Within r2SCAN ΔSCF, an In atom (with a share of the trapped electrons; neighbours O at 2.07, 2.17, 2.21 and 2.59 Å; nearest metal In at 2.76 Å; 4.67 Å from the defect) at interstitial H (charge -1; as a hydroxyl; nearest metals Ga at 2.5 Å, In at 2.5 Å, In at 2.9 Å, In at 2.9 Å and Ga at 2.9 Å) in amorphous indium gallium oxide with an atomic In:Ga ratio of 2:1 (remark: not checked against measurements; a learned potential made the glass; metals trap two of the electrons, and in HSE06 such forms are almost never as stable as charge +1; includes a lasting rearrangement of the glass; without the cell's charged background, about 0.2 eV higher per unit of positive charge) is found to have an In 3d XPS binding energy shift vs. the mean over In atoms in the defect-free film of -0.39 eV.
Within HSE06 ΔSCF on r2SCAN geometries, an In atom (with a share of the trapped electrons; neighbours O at 2.20, 2.22, 2.30, 2.41 and 2.42 Å; nearest metal In at 2.84 Å; 1.85 Å from the defect) at an O vacancy with one H 2.1 Å away (charge -1; as H on metal; the missing O was bonded to 3 In; the metals nearest to the vacant site are In at 1.6 Å, In at 1.8 Å, In at 2.1 Å, In at 3.6 Å and In at 3.8 Å) in In₂O₃ in the amorphous state (remark: not checked against measurements; a learned potential made the glass; it may ionize in a larger cell; metals trap two of the electrons, and in HSE06 such forms are almost never as stable as charge +1; without the cell's charged background, about 0.2 eV higher per unit of positive charge) is found to have an In 3d XPS binding energy shift vs. the mean over In atoms in the defect-free film of -0.38 eV.
Within LAK ΔSCF on r2SCAN geometries, an In atom (with a share of the trapped electrons; neighbours O at 2.18, 2.18, 2.20, 2.20 and 2.47 Å; nearest metal In at 2.89 Å; 1.91 Å from the defect) at an O vacancy (charge 0; the missing O was bonded to 2 In and 2 Zn; nearest metals In at 1.6 Å, In at 1.9 Å, Zn at 2.3 Å, Zn at 2.7 Å and Zn at 2.9 Å) in In-Ga-Zn oxide (amorphous, 5:1:6 metal atomic ratio) (remark: not checked against measurements; a learned potential made the glass) is found to have an In 3d XPS binding energy shift vs. the mean over In atoms in the defect-free film of -0.15 eV.
An In atom (bonded to 1 N at 2.10 Å and 4 O at 2.14 to 2.18 Å; bonded to the added N; 0.1 Å into the amorphous InGaZnO4 from the interface) at an O vacancy with added N (charge 0; spin moment 1 μB; 1.8 Å into the amorphous SiO2 from the interface) in a stack of amorphous InGaZnO₄ capped with amorphous SiO₂ (model no. 2) was studied in HSE06 ΔSCF (remark: atoms' shifts narrowly missed their lab check; one small model of the interface; the mean of any spin-split line), where its In 3d core-level shift relative to the same atom in the defect-free structure equals -0.20 eV.